First-principles data

| Formula | Space group | Case | Functional | Remark | Result |
|---|---|---|---|---|---|
| CsAsSe2 | Pbca | F on Se's site, site 8c at 0.14 0.03 0.42 | HSE06 hybrid DFT | - | transition level above valence band (+1/0) 1.06 eV; transition level below conduction band (+1/0) 0.94 eV; transition level above valence band (0/-1) 1.09 eV; transition level below conduction band (0/-1) 0.91 eV |
| Sr2(NO3)(OH)3 | P-62m | fluorine atom occupying an oxygen lattice site (F_O) | HSE06 hybrid DFT | - | transition level above valence band (+1/0) 1.22 eV; transition level below conduction band (+1/0) 3.52 eV; transition level above valence band (0/-1) 1.92 eV; transition level below conduction band (0/-1) 2.83 eV |
| magnesium mercury selenide MgHgSe2 | P3m1 | interstitial mercury (Hg_i) | r2SCAN+rVV10 with HSE06 band edges | further charges may be stable | transition level above valence band (+2/0) 0.86 eV; transition level below conduction band (+2/0) 0.29 eV |
| C12H10MgO5S | C2/c | hydrogen-site vacancy (V_H), site 8f at 0.19 0.31 0.2 | r2SCAN+rVV10 with HSE06 band edges | - | transition level above valence band (0/-1) 2.96 eV; transition level below conduction band (0/-1) 1.22 eV |
| Al4SnSe7 | Pc | Mg on Al's site, site 2a at 0.5 0.07 0.0 | r2SCAN+rVV10 with HSE06 band edges | - | transition level above valence band (0/-1) 0.73 eV; transition level below conduction band (0/-1) 2.48 eV |
| alpha-Al2O3 | R-3c | Mg on Al's site next to a vacancy of O | r2SCAN meta-GGA | - | transition level above valence band (+1/0) 3.05 eV; transition level above valence band (0/-1) 3.92 eV |
| CsNbB2O6 | Pmn21 | oxygen-site vacancy (V_O), site 2a at 0 0.94 0.39 | HSE06 hybrid DFT | further charges may be stable | transition level above valence band (+2/+1) 3.73 eV; transition level below conduction band (+2/+1) 1.08 eV |
| Ag2BeGeS4 | I-4 | lithium atom occupying a beryllium lattice site (Li_Be) | r2SCAN with HSE06 band edges | - | transition level above valence band (0/-1) 0.20 eV; transition level below conduction band (0/-1) 2.46 eV |
| Mg2B2O5 | P-1 | interstitial H | HSE06 hybrid DFT | - | transition level above valence band (+1/-1) 4.31 eV; transition level below conduction band (+1/-1) 2.87 eV |
| copper indium gallium sulfide Cu2InGaS4 | I-4 | silicon atom occupying a gallium lattice site (Si_Ga) | HSE06 hybrid DFT | - | transition level above valence band (+1/0) 1.65 eV; transition level below conduction band (+1/0) 0.02 eV |
| scheelite-type BaMoO4 | I41/a | interstitial O | r2SCAN with HSE06 band edges | - | transition level above valence band (+3/+2) 0.62 eV; transition level below conduction band (+3/+2) 4.97 eV; transition level above valence band (+2/+1) 0.72 eV; transition level below conduction band (+2/+1) 4.86 eV; transition level above valence band (+1/0) 1.08 eV; transition level below conduction band (+1/0) 4.50 eV |
| Ba2Ca(BO3)2 | C2/m | silicon atom occupying a boron lattice site (Si_B) | HSE06 hybrid DFT | - | transition level above valence band (+1/0) 3.64 eV; transition level below conduction band (+1/0) 2.26 eV; transition level above valence band (0/-1) 3.77 eV; transition level below conduction band (0/-1) 2.13 eV |
| BaYCuTe2Se | Cmcm | nitrogen atom occupying a tellurium lattice site (N_Te) | r2SCAN+rVV10 with HSE06 band edges | further charges may be stable | transition level above valence band (0/-1) 0.20 eV; transition level below conduction band (0/-1) 1.07 eV |
| Zn4Se3S | P-43m | interstitial S | r2SCAN with HSE06 band edges | - | transition level above valence band (+1/0) 0.65 eV; transition level below conduction band (+1/0) 1.93 eV; transition level above valence band (0/-2) 2.50 eV; transition level below conduction band (0/-2) 0.08 eV |
| zinc beryllium telluride Zn3BeTe4 | I-42m | aluminum atom occupying a zinc lattice site (Al_Zn), site 4d at 0 0.5 0.25 | DD-RSH-CAM | - | transition level above valence band (+1/-1) 2.48 eV; transition level below conduction band (+1/-1) 0.66 eV; transition level above valence band (-1/-3) 3.09 eV; transition level below conduction band (-1/-3) 0.06 eV |
| cubic yttrium oxide | - | fluorine atom occupying an oxygen lattice site neighboring an yttrium-site vacancy (F_O–V_Y) | HSE06 hybrid DFT | the host may rearrange around F_O–v_Y(+2); the host may rearrange around F_O–v_Y(+1) | transition level above valence band (+2/+1) 0.70 eV; transition level below conduction band (+2/+1) 4.95 eV |